Calculated properties

HSE06 predicts that RbPaSe₃ (space group #194) has a theoretical least direct gap of 1.28 eV.

r²SCAN gives NaTaS₂ (space group #187) a density of 6.28 g/cm³, an energy above competing phases of 25 meV/atom and a cohesive energy of 5.08 eV/atom.

r²SCAN+D4 predicts that P4OS4 (space group P21) has a net magnetic moment of 0.0 μB per atom.

PBE0 gives RaHfF₆ (space group #148) a formation energy of -4.0 eV per atom.